1. TiCrC (R3m): PBE ρλ along the c-axis 12.74 10⁻¹⁶ Ω m²
2. YNi$_2$P$_2$ (I4/mmm): PBEsol ρλ along the c-axis 12.98 10⁻¹⁶ Ω m²
3. Cu2Al3 (P-3m1): PBE ρλ along the c-axis 13.18 10⁻¹⁶ Ω m²
4. alpha-ThSi2-type lanthanum disilicide (I4$_1$/amd): PBEsol ρλ along the c-axis 11.83 10⁻¹⁶ Ω m²
5. TiMoN (I$\bar{4}$m2): PBE ρλ along the c-axis 17.08 10⁻¹⁶ Ω m²
6. CaNi$_2$Si$_2$ (I4/mmm): PBEsol ρλ along the c-axis 10.90 10⁻¹⁶ Ω m²
7. lutetium nickel borocarbide (I4/mmm): PBEsol ρλ along the c-axis 10.27 10⁻¹⁶ Ω m²
8. AlB2-type zirconium boride (P6/mmm): PBE ρλ along the c-axis 24.43 10⁻¹⁶ Ω m²
9. BaIr$_2$B$_2$ (I4/mmm): PBE ρλ along the c-axis 41.07 10⁻¹⁶ Ω m²
10. Ti$_2$CuAl$_2$ (R3m): PBEsol ρλ along the c-axis 71.42 10⁻¹⁶ Ω m²
11. ZrTe2 (P-3m1), on the lattice of TiTe2: PBE+D3(BJ) (remark: doubtful) ρλ along the c-axis 44.90 10⁻¹⁶ Ω m²
12. Os$_2$Al$_3$ (I4/mmm): PBE ρλ along the c-axis 40.17 10⁻¹⁶ Ω m²